* CdLiAgO2 (space group C2/m): vdW-DF-C09 (remark: doubtful: it includes the strain energy of another functional's geometry) formation energy -1.04 eV per atom
* Pt6VTa (space group Cmmm), +1.6% equibiaxial strain in (001): HSE12s volume 15.5 Å³ per atom
* MgCuAgSiTe4 (space group I-4): PET-OMat-S (machine-learned potential) shear modulus (Hill average) 17.25 GPa, Young's modulus (Hill average) 45.67 GPa, elastic constant C11 58.70 GPa, elastic constant C12 37.43 GPa, elastic constant C13 34.69 GPa, elastic constant C33 57.14 GPa
* Rb3BAs2 (space group C2/c), pressure: 1.5 GPa: DFT (r2SCAN) (remark: without LO-TO splitting) highest zone-center phonon 1016 cm⁻¹